interstitial F at the coincidence interface of Si-terminated CoSi2(111) with two sheets of graphene, most stable interstitial site, one solute atom per 1.10 nm², matched at 3:7 surface cells, rotated by 10.9°, graphene strained by 0.1% and 0.1%
functional: r2SCAN+rVV10
remark: not checked against measurements; an idealized interface, with no sites tried inside the graphene
segregation energy from its most stable form, which pushes one Co off its site into an interstice, in bulk CoSi2 (negative if bound): -2.67 eV